- gaseous Y(NHMe)3⁺, doublet, cation of: tris(methylamido)yttrium: ωB97X-D3(BJ) Hirshfeld charge on Y 0.96 e, least positive Hirshfeld charge on one methylamido ligand -0.15 e, most positive Hirshfeld charge on one methylamido ligand 0.32 e, Hirshfeld spin population on the Y atom 0.02, lowest Hirshfeld spin population on one methylamido ligand 0.00, highest Hirshfeld spin population on one methylamido ligand 0.95